According to PBEsol+D3(BJ), Zn7Se5Te2 (R3m) has a calculated minimum direct energy gap of 0.605 eV.